First-principles data

Crystal	Symmetry	Case	Functional	Remark	Formation energy [eV]
C4 Hf8 N3	C2/m	neutral V_{Hf} (next to 2 C and 3 N), 30-atom supercell, elemental reference states	r²SCAN+D3(BJ)	-	4.62
Y2IrNi	P4/mmm	neutral Ir-on-Y antisite, 32-atom cell, from the pure elements	hybrid DFT (HSE06)	doubtful: it includes the strain energy of another functional's geometry	2.78
Hf1 La1 Rh2	P4/mmm	neutral V_{Hf}, 32-atom supercell, elemental reference states	DFT (r2SCAN)	-	3.66
Ga2 Na2 S1 Se3	C2	neutral V_{Ga}, 48-atom supercell, elemental reference states	SCAN+rVV10	doubtful: it includes the strain energy of another functional's geometry	3.88
Al1 Ta1 W6	P4/mmm	neutral V_{W} (site 1 of 3), 32-atom supercell, elemental reference states	hybrid DFT (HSE06)	doubtful: it includes the strain energy of another functional's geometry	2.67
In2 Mn1 O6 Sn1	R-3	neutral V_{In}, 30-atom supercell, elemental reference states	DFT (r2SCAN)	not the ground state	3.79
Al3 B2 Ga1 P6	C2	neutral Cuᵢ, 36-atom supercell, elemental reference states	r²SCAN+SOC	doubtful: it includes the strain energy of another functional's geometry	2.22
Cd1 Pb2 S3	P-3m1	neutral V_{Pb}, 24-atom supercell, elemental reference states	PET-OMat-S (machine-learned potential)	-	2.18
Al1 Ga1 Mg6	P4/mmm	neutral Ga_{Al}, 64-atom supercell, elemental reference states	hybrid DFT (HSE06)	doubtful: it includes the strain energy of another functional's geometry	-0.35
Al2 Cs2 O9 P2	P-1	neutral V_{P}, 45-atom supercell, elemental reference states	DFT-PBEsol	-	11.93
As2 Te1	P-3m1	neutral V_{Te} (6-fold site), 63-atom supercell, Te-rich conditions	HSE06+D3(BJ)	doubtful: it includes the strain energy of another functional's geometry	1.67
Hf1 Mg3 Zr12	P4/mmm	neutral Hfᵢ, 32-atom supercell, elemental reference states	optB86b-vdW	doubtful: it includes the strain energy of another functional's geometry	3.74
Au1 La4 Pt3	Pmm2	neutral Au_{Pt} (site 3 of 3), 32-atom supercell, elemental reference states	r²SCAN+SOC	doubtful: it includes the strain energy of another functional's geometry	0.50
Mo1 Ta1 W2	F-43m	neutral Mo_{W} (next to 4 Mo and 4 W), 32-atom supercell, elemental reference states	DFT-PBEsol	-	0.09
Cs2 Ni1 Pt2 Se4	Fmmm	neutral Cuᵢ, 36-atom supercell, elemental reference states	PET-OMat-S (machine-learned potential)	-	1.58
Al1 Hf2 Nb1	P4/mmm	neutral V_{Nb}, 32-atom supercell, elemental reference states	PET-MAD-S 1.6 (machine-learned potential)	-	1.85
In9 Mg2 Sr1	P4/mmm	neutral Mg_{In} (site 4 of 4), 24-atom supercell, elemental reference states	DFT-PBEsol	-	-0.04
Au1 Hf4 Rh1	P4/mmm	neutral V_{Rh}, 24-atom supercell, elemental reference states	PET-OMat-S (machine-learned potential)	-	2.51
Al5 Ga1 In1 P7	R3m	neutral V_{P} (site 5 of 7), 42-atom supercell, elemental reference states	DFT (r2SCAN)	-	4.51
cubic Yb₄As₃	-	neutral V_{Yb}, 28-atom supercell, Yb-rich conditions	DFT-PBEsol	-	4.02
YSc4AlN6	C2/m	neutral N vacancy (site 1 of 4), 36-atom cell, from the pure elements	SevenNet-l3i5+D3(BJ) (machine-learned potential)	-	3.37
Ni8Cu	I4/mmm	neutral Cu-on-Ni antisite (next to 1 Cu and 11 Ni), 27-atom cell, Ni-rich	r²SCAN+rVV10	doubtful: it includes the strain energy of another functional's geometry	-0.13
Au1 Y2 Zn1	P4/mmm	neutral Au_{Zn}, 32-atom supercell, elemental reference states	hybrid DFT (HSE06)	doubtful: it includes the strain energy of another functional's geometry	-0.99
In2Ga2PSb3	R-3m	neutral In interstitial, 32-atom cell, from the pure elements	DFT (LDA)	doubtful: it includes the strain energy of another functional's geometry	0.23
Ga5 Ru1 U1	P4/mmm	neutral V_{Ru}, 28-atom supercell, elemental reference states	PET-OMat-S (machine-learned potential)	-	1.69
Ge1 Pt1 Sc1	Pnma	neutral Pt_{Ge}, 24-atom supercell, elemental reference states	hybrid DFT (HSE06)	doubtful: it includes the strain energy of another functional's geometry	0.67
La3Cu8Zn	P3m1	neutral La-on-Cu antisite (next to 6 Cu and 6 La), 36-atom cell, from the pure elements	DFT-PBEsol	-	1.52
As2 In7 P2 Sb3	I-4m2	neutral V_{As}, 28-atom supercell, elemental reference states	rVV10	doubtful: it includes the strain energy of another functional's geometry	1.34
CuSnBi	F-43m	neutral Bi-on-Sn antisite, 24-atom cell, from the pure elements	DFT (r2SCAN)	-	0.19
Ag2 S2 Sn1 Te2 Zn1	Fmm2	neutral Sn_{Te}, 32-atom supercell, elemental reference states	DFT (LDA)	doubtful: it includes the strain energy of another functional's geometry	0.38
O8 P2 Sc1 V1	C2/m	neutral v_{O} (site 2 of 3), 36-atom supercell, elemental reference states	hybrid DFT (HSE06)	doubtful: it includes the strain energy of another functional's geometry	4.53
Al4 O7 Zn1	C2/c	neutral Hᵢ, 48-atom supercell, elemental reference states	DFT-PBEsol	-	2.17